{"formula": "La2W2O9", "sg": "P-1", "case": "at 300 K", "xc": "r²SCAN", "phonon thermal conductivity along the a axis [W/mK]": 2.0, "lattice contribution to the b-axis thermal conductivity [W/mK]": 1.5, "lattice part of the thermal conductivity along c [W/mK]": 1.8}
{"formula": "ZnSeO4", "sg": "No. 63", "case": "temp. 300 K", "xc": "r²SCAN", "phonon thermal conductivity along the a axis [W/mK]": 4.1, "lattice contribution to the b-axis thermal conductivity [W/mK]": 3.0, "lattice part of the thermal conductivity along c [W/mK]": 2.7}
{"formula": "GaNiF6", "sg": "No. 148", "case": "temp. 600 K", "xc": "r²SCAN+U", "lattice component of thermal conductivity (κ_l) [W/mK]": 5.3, "lattice thermal conductivity without isotope scattering [W/mK]": 5.3, "κ_L at 100 nm grain size [W/mK]": 4.5, "phonon thermal diffusivity D_ph [mm²/s]": 1.5, "isochoric heat capacity per unit volume [MJ/(m³ K)]": 3.45, "heat-capacity-weighted anharmonic linewidth (% of frequency)": 5.0}
{"formula": "Ca2VO3", "sg": "Immm", "case": "at 300 K", "xc": "r²SCAN+U", "lattice component of thermal conductivity (κ_l) [W/mK]": 24, "lattice thermal conductivity without isotope scattering [W/mK]": 25, "κ_L at 100 nm grain size [W/mK]": 12, "phonon thermal diffusivity D_ph [mm²/s]": 8.8, "isochoric heat capacity per unit volume [MJ/(m³ K)]": 2.75, "heat-capacity-weighted anharmonic linewidth (% of frequency)": 1.0}
{"formula": "MoMg3O6", "sg": "No. 146", "case": "temp. 600 K", "xc": "r²SCAN", "phonon thermal conductivity along the a axis [W/mK]": 3.6, "lattice contribution to the b-axis thermal conductivity [W/mK]": 3.6, "lattice part of the thermal conductivity along c [W/mK]": 3.2}
{"formula": "InScMn2O6", "sg": "No. 146", "case": "temp. 600 K", "xc": "r²SCAN+U", "lattice component of thermal conductivity (κ_l) [W/mK]": 4.0, "lattice thermal conductivity without isotope scattering [W/mK]": 4.0, "κ_L at 100 nm grain size [W/mK]": 3.0, "phonon thermal diffusivity D_ph [mm²/s]": 1.1, "isochoric heat capacity per unit volume [MJ/(m³ K)]": 3.47, "heat-capacity-weighted anharmonic linewidth (% of frequency)": 3.6}
{"formula": "MgBaTe2O7", "sg": "No. 40", "case": "temp. 300 K", "xc": "r²SCAN", "lattice component of thermal conductivity (κ_l) [W/mK]": 3.9, "lattice thermal conductivity without isotope scattering [W/mK]": 3.9, "κ_L at 100 nm grain size [W/mK]": 2.9, "phonon thermal diffusivity D_ph [mm²/s]": 1.7, "isochoric heat capacity per unit volume [MJ/(m³ K)]": 2.23, "heat-capacity-weighted anharmonic linewidth (% of frequency)": 2.0}
{"formula": "Be3Cd4Si3O12S", "sg": "No. 218", "case": "temp. 300 K", "xc": "r²SCAN", "lattice component of thermal conductivity (κ_l) [W/mK]": 7.0, "lattice thermal conductivity without isotope scattering [W/mK]": 7.1, "κ_L at 100 nm grain size [W/mK]": 3.2, "phonon thermal diffusivity D_ph [mm²/s]": 3.3, "isochoric heat capacity per unit volume [MJ/(m³ K)]": 2.09, "heat-capacity-weighted anharmonic linewidth (% of frequency)": 1.3}
{"formula": "CrCoSe2", "sg": "No. 25", "case": "temp. 600 K", "xc": "r²SCAN+rVV10", "remark": "metallic, and in good metals electrons carry most of the heat; the lattice part leaves out scattering by electrons, so may be too high", "lattice component of thermal conductivity (κ_l) [W/mK]": 4.1, "lattice thermal conductivity without isotope scattering [W/mK]": 4.2, "κ_L at 100 nm grain size [W/mK]": 2.8, "phonon thermal diffusivity D_ph [mm²/s]": 2.1, "isochoric heat capacity per unit volume [MJ/(m³ K)]": 1.97, "heat-capacity-weighted anharmonic linewidth (% of frequency)": 2.7}
{"formula": "CuMgRhO4", "sg": "Imma", "case": "at 600 K", "xc": "r²SCAN", "phonon thermal conductivity along the a axis [W/mK]": 8.8, "lattice contribution to the b-axis thermal conductivity [W/mK]": 11, "lattice part of the thermal conductivity along c [W/mK]": 8.2}
{"formula": "Al2CaAs2", "sg": "No. 166", "case": "temp. 300 K", "xc": "r²SCAN", "phonon thermal conductivity along the a axis [W/mK]": 15, "lattice contribution to the b-axis thermal conductivity [W/mK]": 15, "lattice part of the thermal conductivity along c [W/mK]": 12}
{"formula": "ZrSi2O6", "sg": "No. 15", "case": "temp. 600 K", "xc": "r²SCAN", "lattice component of thermal conductivity (κ_l) [W/mK]": 4.5, "lattice thermal conductivity without isotope scattering [W/mK]": 4.5, "κ_L at 100 nm grain size [W/mK]": 3.6, "phonon thermal diffusivity D_ph [mm²/s]": 1.6, "isochoric heat capacity per unit volume [MJ/(m³ K)]": 2.79, "heat-capacity-weighted anharmonic linewidth (% of frequency)": 2.7}